Calculated properties

DFT (r2SCAN) predicts that a free-standing 0.82 nm diameter [100] nanowire of PtAl2 in Fm-3m (18 atoms per repeat, as Al12Pt6, 300 K, current along the wire, by projection on atomic spheres) has a relative contribution of under-coordinated atoms to the ballistic conductance of 83.0 %.
rev-vdW-DF2 predicts that OH adsorbed on Ir(111) with a precoverage of 5.8 CH3C nm⁻² (simulation cell of 1.03 nm² in the surface plane) has a d_min(O–Ir), adsorbate O to surface Ir of 2.03 Å and a d(O–H) in the adsorbate of 0.98 Å.
DFT (r2SCAN) gives the 54 Zn atoms in In-Zn-O in the amorphous phase (In:Zn at. ratio 1:3) (defect-free, melt-quenched sample 7) (remark: not checked against measurements; a learned potential made the glass) a mean initial-state Zn 1s BE shift of the 45 atoms with 4 O nearest neighbors (vs. the overall Zn mean) of -0.01 eV and a mean initial-state Zn 1s BE shift of the 8 atoms with 5 O nearest neighbors (vs. the overall Zn mean) of -0.06 eV.
ωB97M-V/SMD//B3LYP-D4 with no outer waters predicts that aqueous [Ca(SO4)(H2O)7] (square antiprismatic, singlet, ligand bound by 1 sulfuryl O; ligand, in any protonation state: sulfate) has a Wiberg bond order from Ca to the ligand's sulfuryl O of 0.07, a lowest Wiberg index between calcium and an aqua ligand of 0.05 and a greatest Ca–Ow Wiberg index among the water ligands of 0.06.
r2SCAN+rVV10 predicts that the band of the C-O stretch of CO bonded to Ru (the lower in wavenumber of 2 such; one mode per cell) at the reacting site after the step Ru(dmbd)(CO)3 → Ru(dmbd)(CO)2* + CO (dmbd = 2,3-dimethylbutadiene) on OH-terminated α-Al2O3(0001) with 15.3 bridging OH nm⁻² (lateral cell size 1.4 nm²) (remark: not checked against measurements; the product may have lower forms) has a per-cell infrared absorption intensity for light polarized normal to the surface of 0.0 km/mol.
DFT (r2SCAN) predicts that a Ga atom (bonded to 5 O; 3.56 Å from the defect) at interstitial H (charge +1; as a hydroxyl; nearest metals Ga at 2.3 Å, Ga at 2.4 Å, In at 2.8 Å, Ga at 3.0 Å and Ga at 3.0 Å) in In-Ga-O in the amorphous phase (In:Ga at. ratio 1:2) (remark: not checked against measurements; a learned potential made the glass; without the cell's charged background, about 0.2 eV higher per unit of positive charge; with the core hole its sign may differ) has an initial-state gallium 1s core-electron binding energy minus its mean value in the film without defects of 0.26 eV and an initial-state Ga 1s core-level shift (CLS) from the same atom's binding energy in the pristine structure of 0.07 eV.
LAK ΔSCF on r2SCAN geometries predicts that a Ga atom (neighbours O at 1.84, 1.88, 1.88, 2.00 and 2.08 Å; nearest metal Zn at 2.98 Å) in amorphous multicomponent oxide with In, Ga and Zn cations in a mole ratio of 5:1:6 (defect-free, melt-quenched sample 5) (remark: not checked against measurements; a learned potential made the glass) has a Ga 2p core-level shift (CLS) from the mean Ga binding energy in the pristine film of -0.35 eV.
ωB97M-V//ωB97X-D3(BJ) predicts that the gas-phase abstraction Cu(P(CH3)3)Cp + O → Cu(P(CH2)(CH3)2)Cp + OH has an Eckart tunneling correction factor for the highest transition state at 100 °C of 1, an Eckart tunneling correction factor for the highest transition state at 200 °C of 1, an Eckart tunneling correction factor for the highest transition state at 300 °C of 1 and an Eckart tunneling correction factor for the highest transition state at 400 °C of 1.
r2SCAN+rVV10 gives the etch step (*Si)2(*SiF)SiF + F(g) → (*Si)(*SiF)SiF2 + *Si• (F• breaking the Si-Si back bond; biaxially strained by -2%) on mono-F-terminated Si(100)-(2×1) (one F bonded to each dimer atom) (lateral cell area of 1.14 nm²) (remark: its electronic state is in doubt) a d_Si-F (new bond, product) of 1.63 Å.
PBEsol ΔSCF on r2SCAN+rVV10 geometries gives an Al atom (bonded to 2 C and Cl, and to O of the surface) of intact adsorbed AlMe2Cl on amorphous HfO2 with 6.7 F atoms/nm² (areal coverage of 0.84 per square nanometer) (remark: its lab check passed, but had no case like this; one small patch, and a learned potential made the glass; the surface is metastable, as it has a lower form; its calibration, in a metal, may not carry over) a binding energy Eb of the aluminum 2p3/2 level with respect to the vacuum level of the surface without adsorbates (calibrated to one measured line) of 78.70 eV.
G0W0@ωB97X-D3(BJ)//ωB97X-D3(BJ) gives gaseous TiCl3(acac) (name: (acetylacetonato)trichlorotitanium) (remark: not checked against measurements) a vertical ionization energy from occupied level 19 (counted from the HOMO, degenerate levels as one) of 16.2 eV, a vertical ionization energy from occupied level 20 (counted from the HOMO, degenerate levels as one) of 17.3 eV, a vertical ionization energy from occupied level 21 (counted from the HOMO, degenerate levels as one) of 17.6 eV, a vertical ionization energy from occupied level 22 (counted from the HOMO, degenerate levels as one) of 18.9 eV, a vertical ionization energy from occupied level 23 (counted from the HOMO, degenerate levels as one) of 20.3 eV and a vertical ionization energy from occupied level 24 (counted from the HOMO, degenerate levels as one) of 23.6 eV.
RPBE//rev-vdW-DF2 predicts that CH3NCH2 adsorbed on Al-terminated Al3Ta(110) precovered with 17.2 Al per nm² (1.4 nm² cell) (remark: the same calculation in rev-vdW-DF2 missed its lab check on clean surfaces; the surface itself rearranges) has an Ead (negative = bound) of -0.71 eV and a shift in adsorption energy vs. the clean surface (positive if weaker) of -0.05 eV.
hybrid DFT (HSE06) gives a S atom occupying an O lattice site (S_O) in magnesium aluminate spinel (remark: the host's gap may be too narrow) a (4+/2+) transition level above the valence band of 1.21 eV, a (4+/2+) transition level below the conduction band of 5.97 eV, a (2+/0) transition level above the valence band of 1.55 eV and a (2+/0) transition level below the conduction band of 5.63 eV.
DFT (r2SCAN) gives an O atom (bonded to 1 In and 2 Ga; 3.91 Å from the defect) at interstitial H (charge -1; as a hydroxyl; nearest metals Ga at 2.4 Å, In at 2.7 Å, Ga at 2.8 Å, Ga at 3.0 Å and Ga at 3.0 Å) in amorphous multicomponent oxide with In, Ga and Zn cations in a mole ratio of 3:2:1 (remark: such values missed their lab check; a learned potential made the glass; metals trap two of the electrons, and in HSE06 such forms are almost never as stable as charge +1) an electric quadrupole coupling constant C_Q of the O-17 nucleus of 2.47 MHz and a ηQ of 0.29.
DFT (r2SCAN) gives F_i in a-In-Ga-Zn-O (In:Ga:Zn = 1:1:2) (at a site where it rests at charge -1 as a fluoride ion, with F bonded to Zn at 2.18 Å, Zn at 2.19 Å, In at 2.35 Å, Zn at 2.37 Å, Fermi level at the conduction band minimum, against ½F2) (remark: a learned potential made the glass; not checked against measurements; one site in one model) a defect formation energy, q = -1 of -3.17 eV.
hybrid DFT (HSE06) predicts that an As dangling bond (backed by one Al, one Ga and one In) with added NH2 near the interface of Al2O3 on As-terminated In0.5Ga0.5As(001) (0.8 Å from interface 2 on the In0.5Ga0.5As side, bottom As-terminated In0.5Ga0.5As(001) surface in contact with Al2O3) (remark: one site in one model; the carrier is trapped on other atoms nearby; the site was built around H, so may be tight; a lower structure may be missing; the passivant also bonds to other atoms; not checked against measurements) has a binding energy (positive if bound) relative to a free NH2 radical, charge 0 before and after of 2.89 eV.
HSE06 on r2SCAN geometries predicts that an O atom (bonded to 1 In and 3 Zn; 3.31 Å from the defect) at an O vacancy (charge +2; the missing O was bonded to 1 In and 3 Zn; nearest metals Zn at 1.8 Å, Zn at 2.0 Å, Zn at 2.2 Å, In at 2.4 Å and Ga at 3.5 Å) in amorphous multicomponent oxide with In, Ga and Zn cations in a mole ratio of 1:1:4 (remark: such values missed their lab check; a learned potential made the glass; the sign means little, as η is near 1) has an electric quadrupole coupling constant C_Q of the O-17 nucleus of -1.87 MHz.
PBE0-D3(BJ) on r2SCAN+rVV10 geometries gives one He atom in amorphous LaAlO3 (at one cell's bottleneck, in a ring of 3 Al, 1 La and 4 O atoms, centred 2.04 Å from the nearest atom of the undisturbed glass, closest contact He to O 2.20 Å) (remark: not checked against measurements; a learned potential made the glass) an activation energy of permeability (peak of the lowest-barrier path across the glass, gas-phase reference) of 1.07 eV.
DD-PBE0 on HSE06 geometries gives a Sn atom occupying an Y lattice site (Sn_Y) in bixbyite yttrium oxide (charge 0, spin 1/2, on the Y site with 6 O at a mean 2.28 Å, about S6 symmetry, nucleus: O with 3 Y at 2.26 to 2.33 Å and 1 Sn at 2.27 Å, 2.27 Å from the atom with the most spin, mean of 6 alike) (remark: this charge is never the stable one) a Fermi contact hyperfine coupling a_iso of ¹⁷O of -75.2 MHz, an anisotropic ¹⁷O hyperfine coupling constant b (A∥ = a + 2b) of -11.4 MHz, a ¹⁷O NQCC of -3.09 MHz and an atomic spin population (Voronoi partitioning) of 0.085 electrons.
DFT-PBEsol predicts that Zr at the coincidence interface of Rh(111) with Ti-terminated TiN(111) (one solute atom per 1.00 nm², matched at 16:13 surface cells, rotated by 13.9°, TiN strained by -0.4% and -0.4%) (remark: the same calculation in r2SCAN missed its lab check; an idealized interface, with no sites tried inside the TiN; the conductor would break within itself first) has a ΔW_sep per solute atom (Rice-Wang), solute on the TiN fracture surface, negative for embrittlement of 3.16 eV.
r2SCAN on HSE06 geometries gives a pair made of a Sc atom occupying a Ga lattice site and F in an interstitial position (Sc_Ga–F_i) in wurtzite gallium nitride in #186 (charge 0, spin 1/2, about Cs symmetry, nucleus: N with 3 Ga at 1.89 to 1.95 Å and 1 F at 2.17 Å, with the most spin) (remark: this charge is never the stable one) a ¹⁴N NQCC of 3.78 MHz and an atomic spin population (Voronoi partitioning) of 0.788 electrons.
r2SCAN on r2SCAN+rVV10 geometries predicts that a surface Ge atom (bonded to Si and Ge, and to F and N of the adsorbate; 0.4 Å below the adsorbate-free surface's top heavy atom) beside reacted NF3 (split into FN (on Ge and Si), F (on Si) and F (on Ge)) on clean p(2×2)-reconstructed Si0.5Ge0.5(100) surface with asymmetric dimers (areal coverage of 0.82 per square nanometer) (remark: one random arrangement of the alloy; other products may be lower) has a Bader atomic charge q(Ge) in the electronic ground state of 1.05 e and a Q_Bader of Ge (final state, incl. core-hole charge) of 0.88 e.
rev-vdW-DF2 predicts that an ordered monolayer of the phosphonic acid C11H25O3P (R-PO(OH)2 → RPO3H* + ½ H2, R = undecyl) on clean Au(111) (grafting density 3.92 molecules/nm², 2 per simulation cell) (remark: this kind of calculation missed its lab check; such changes were mostly too negative; without the herringbone reconstruction) has a Φ_coated − Φ_uncoated of -0.61 eV.
hybrid DFT (HSE06) predicts that a pair made of an O interstitial and an O interstitial (O_i–O_i) in A-type lanthanum oxide (charge -1, spin 1/2, about C1 symmetry, nucleus: La with 7 O at 2.34 to 2.75 Å, 4.83 Å from the atom with the most spin) (remark: this charge is never the stable one; the isotropic part lacks core polarization) has an isotropic HFCC for lanthanum-139 of 34.0 MHz and a lanthanum-139 axial hyperfine parameter b (with A∥ = a + 2b) of 6.23 MHz.
r2SCAN with HSE06 band edges gives a Sr atom occupying a W lattice site (Sr_W) in tungsten trioxide (WO3) in #14 (remark: the host's gap is unsure; the carriers probably lie mostly on the host's atoms) a (4+/2+) transition level above the valence band of 0.86 eV, a (4+/2+) transition level below the conduction band of 2.25 eV, a (2+/0) transition level above the valence band of 1.37 eV, a (2+/0) transition level below the conduction band of 1.74 eV, a (0/2-) transition level above the valence band of 1.58 eV and a (0/2-) transition level below the conduction band of 1.52 eV.
PBEsol ΔSCF on r2SCAN+rVV10 geometries predicts that a surface Zn atom (bonded to 5 O; 1.1 Å below the adsorbate-free surface's top heavy atom; one of 2 alike) beside intact adsorbed SiMe3(NMe2) on hydroxylated wurtzite ZnO(0001) (5.6 bridging OH/nm²) (areal coverage of 0.92 per square nanometer) (remark: its lab check passed, but had no case like this; the slab has an unscreened polarization field; the slab's own field lowers the top's lines by roughly 0.2 eV against the substrate's; its calibration, in a metal, may not carry over; a bond of the surface opens) has a binding energy Eb of the zinc 2p3/2 level with respect to the vacuum level of the surface without adsorbates (calibrated to one measured line) of 1024.19 eV.
harmonic transition-state theory on r2SCAN+rVV10//rev-vdW-DF2 predicts that dissociation of adsorbed Si2H6 into SiH3SiH2* and H* on Si-terminated MoSi2(112) (tetragonal phase) bearing 4.0 PF3 per nm² (simulation cell of 1.24 nm² in the surface plane) (remark: the same calculation in rev-vdW-DF2 missed its lab check on clean surfaces' barriers; the layer has a lower arrangement that the search missed; the surface itself rearranges; counts from the reactant's rearranged layer; the top may be too high, as its layer is in a higher form than the reactant's; the search may have missed a lower arrangement of the layer) has a log10(reaction probability per collision from the gas) at 300 °C, site blocking by the layer ignored of -3.1.
TASK on r2SCAN geometries gives GaAlAs2 in the P-4m2 structure with 6.25% substitution of Al by Cd (6.8×10²⁰ cm⁻³) (neutral dopants arranged periodically in an ordered alloy, fixed undoped r2SCAN cell, without spin-orbit interaction) (remark: not checked against measurements) a computed energy gap of the pure host crystal of 1.996 eV.
r2SCAN + T-matrix predicts that Mo on In's site in wurtzite InN in P63mc (charge +3) (remark: not checked against measurements; the defect's scattering is probably a little low; a charged defect's resonance can depend on the cell's size; the change in the bonds probably reaches beyond the atoms calculated) has a lowest frequency of resonant phonon scattering, identified from phase shifts, sharp or broad of 5.6 THz.
DFT (r2SCAN) gives an O vacancy with added H and OH near the interface of SiO2 on Si(001) (model 2) (located in Si, interface 1 at a distance of 0.8 Å) (remark: one site in one model; a lower structure may be missing; not checked against measurements) a binding energy (positive if bound) relative to a free H atom and a free OH radical (charge 0 before and after) of 6.24 eV, a binding energy (positive if bound) relative to a free H atom and a free OH radical (Fermi level at the VBM of Si) of 6.24 eV, a binding energy (positive if bound) relative to a free H atom and a free OH radical (Fermi level at mid-gap of Si) of 6.24 eV and a binding energy (positive if bound) relative to a free H atom and a free OH radical (Fermi level at the CBM of Si) of 6.24 eV.
r2SCAN+rVV10 on rescaled rev-vdW-DF2 geometries gives the Zr_Ir defect 0.6 Å beneath the Si-terminated (011) surface of IrSi (Zr relaxes to an off-site position, axes chosen so that b < a < c) (remark: the same calculation in rev-vdW-DF2 missed its lab check on pure metals; reference state: a whole plane shifted sideways, so it may depend on the slab's size) an energy change on moving the impurity to this site from an equivalent site 3.5 Å below the surface of -0.28 eV.
r2SCAN+rVV10//rev-vdW-DF2 gives the reaction Ni(CH2CHCH2)(Cp)* → Ni(Cp)* + CH2CHCH2* on Al/Ni-terminated NiAl(110) precovered with 10.7 H per nm² (simulation cell of 0.94 nm² in the surface plane) (remark: the same calculation in rev-vdW-DF2 missed its lab check on clean surfaces' barriers; DFT didn't follow the whole path; the clean surface's value is doubtful) a transition-state energy relative to that on the clean surface, both referenced to the gas phase of -0.26 eV.